Computed values

Crystal & Symmetry & System & Functional & Remark & Calculated band-gap energy [eV] \\
\hline
CoCuS2 & P21/m & - & HSE06 & doubtful & 1.3 \\
Sc2Co3Ga & R-3m & at 2.5 GPa & HSE03 & - & 0.0 \\
HgCdS2 & I-42d & (100) in-plane biaxial strain of +1% & HSE06 & - & 1.2 \\
Al2PAs & P21/m & - & sX-LDA & - & 0.7 \\
LiClF4 & I-4 & - & TASK & - & 4.5 \\
ZrCaN2 & R-3m & at a pressure of 8 GPa & HSE06 & - & 1.3 \\
CsNaLi2Se2 & P4mm & - & mBEEF & - & 2.6 \\
Rh5Mg & R32 & - & HISS & - & 0.0 \\
Sc3LuC2F4 & Cm & - & rVV10 & - & 0.9 \\
La2Ti2SiO9 & C2/m & - & vdW-DF-cx & - & 2.8 \\
GaAuHf & F-43m & - & MS2 & - & 0.6 \\
GaPdLaSi & R3m & - & HSE06 & - & 0.0 \\